Computed values

PdPtMg$_2$ (P4/mmm) / MACE-MPA-0 (machine-learned potential) (remark: doubtful: it relaxed to a cell whose proportions differ from the given one's by over 8%) / lowest zone-center optical phonon frequency (negative if imaginary): 96.78 1/cm
MnOsSi4 (P4/mmm) / r2SCAN / lowest zone-center optical phonon frequency (negative if imaginary): 94.73 1/cm
monoclinic Cu$_2$SiS$_3$ (Cc), under uniaxial strain of +1.2% in the [001] direction / PBEsol / lowest zone-center optical phonon frequency (negative if imaginary): 70.29 1/cm
Co$_2$MnMg (P4/mmm), -0.75% equibiaxial strain in (001) / HSE03 (remark: doubtful: it relaxed to a cell whose proportions differ from the given one's by over 8%) / lowest zone-center optical phonon frequency (negative if imaginary): 138.0 1/cm